Simulation summary

1. a 6-atom W cluster on hydroxylated monoclinic HfO2(-111), with 2.3 terminal OH and 2.3 bridging OH per nm², unreacted with the surface: DFT-PBEsol (remark: the same calculation in r2SCAN+rVV10 missed its lab check; rests on an intact structure that is metastable against reacting with the surface; a lower structure may have been missed; the flat form isn't level) energy of the heaped or upright form relative to the flat-lying form -3.01 eV
2. a 4-atom Bi cluster on β-Si3N4(10-10) with 4.5 NH2 and 4.5 NH per nm², unreacted with the surface: DFT-PBEsol (remark: the same calculation in r2SCAN+rVV10 missed its lab check) energy of the heaped or upright form relative to the flat-lying form -1.24 eV
3. Zn_3 adsorbed on pristine rutile TiO2(110), unreacted with the surface: rev-vdW-DF2 (remark: the same calculation in r2SCAN+rVV10 missed its lab check; depends on the slab's thickness; the flat form isn't level) energy of the heaped or upright form relative to the flat-lying form 1.19 eV
4. 2-atom rhenium nucleus on the surface of monolayer MoTe2, unreacted with the surface: DFT-PBEsol (remark: the same calculation in r2SCAN+rVV10 missed its lab check; rests on an intact structure that is metastable against reacting with the surface) energy of the heaped or upright form relative to the flat-lying form -0.58 eV